First-principles data

## CaY3Pt4Zn2 in C2
HSE06 results
density of states within about 0.2 eV of the Fermi level: 0.434 states/eV per atom

## L21 Fe2MnSi, strained +3.6% in shear between [110] and [001]
r²SCAN+SOC results
density of states within about 0.2 eV of the Fermi level: 0.916 states/eV per atom
largest spin moment on one atom: 2.882 μB
largest orbital moment on one atom, in size: 0.021 μB

## Ti3W2Ta4 in P-3m1
r2SCAN results
density of states within about 0.2 eV of the Fermi level: 1.395 states/eV per atom

## Mo3C2 in C2/m
optB86b-vdW results
density of states within about 0.2 eV of the Fermi level: 0.557 states/eV per atom